DFT results

crystal	system	functional	remark	result
gas-phase reaction PCl2(hmds) → PCl2 + hmds	hmds: bis(trimethylsilyl)amido	ωB97M(2)//PBE0-D3(BJ)	not checked against measurements	ΔH_diss(298 K) of the bond 367.9 kJ/mol
the gas-phase reaction Si(NH2)(NMe2)3 → Si(NMe2)3 + NH2	-	PBE0-D3(BJ)	not checked against measurements	ΔH_diss(298 K) of the bond 444.7 kJ/mol; entropy of reaction, ΔS_rxn (T = 298 K, P = 1 bar) 178 J/(mol K)
gas-phase reaction BF → B + F	-	r2SCAN-D4//PBE0-D3(BJ)	not checked against measurements	ΔH_diss(298 K) of the bond 748.9 kJ/mol
gas-phase reaction Mg(NiPr2)2 → Mg(NiPr2) + NiPr2	-	r2SCAN-D4//PBE0-D3(BJ)	not checked against measurements	ΔH_diss(298 K) of the bond 278.3 kJ/mol
gas-phase reaction Zn(acac)2(SMe2) → Zn(acac)2 + Me2S	acac: acetylacetonato	r2SCAN-D4//PBE0-D3(BJ)	not checked against measurements	ΔH_diss(298 K) of the bond 27.9 kJ/mol
gas-phase reaction Ru(acac)3 → Ru(acac)2 + acac	acac: acetylacetonato	r2SCAN-D4//PBE0-D3(BJ)	not checked against measurements	ΔH_diss(298 K) of the bond 325.0 kJ/mol
gas-phase reaction Pb(NMe2)3 → Pb(NMe2)2 + NMe2	-	ωB97M-V//PBE0-D3(BJ)	not checked against measurements	ΔH_diss(298 K) of the bond 51.2 kJ/mol; reaction free energy at 298 K and 1 bar -3 kJ/mol; reaction free energy at 500 K and 1 bar -39 kJ/mol; reaction free energy at 700 K and 1 bar -74 kJ/mol
the gas-phase reaction InMe2(NCO) → InMe2 + NCO	-	PBE0-D3(BJ)	not checked against measurements	ΔH_diss(298 K) of the bond 398.8 kJ/mol; entropy of reaction, ΔS_rxn (T = 298 K, P = 1 bar) 159 J/(mol K)
gas-phase reaction SnH2Me2 → SnHMe2 + H	-	ωB97M-V//PBE0-D3(BJ)	-	ΔH_diss(298 K) of the bond 319.5 kJ/mol; reaction free energy at 298 K and 1 bar 283 kJ/mol; reaction free energy at 500 K and 1 bar 258 kJ/mol; reaction free energy at 700 K and 1 bar 232 kJ/mol
gas-phase reaction SO2Cl2 → SO2Cl + Cl	-	ωB97M(2)//PBE0-D3(BJ)	not checked against measurements	ΔH_diss(298 K) of the bond 249.0 kJ/mol
gas-phase reaction Cr(CO)5(PH3) → Cr(CO)4(PH3) + CO	-	r2SCAN-D4//PBE0-D3(BJ)	this method missed its lab check	ΔH_diss(298 K) of the bond 190.7 kJ/mol
gas-phase reaction AsBr3 → AsBr2 + Br	-	PBE0-D3(BJ)	-	ΔH_diss(298 K) of the bond 247.8 kJ/mol; entropy of reaction, ΔS_rxn (T = 298 K, P = 1 bar) 138 J/(mol K)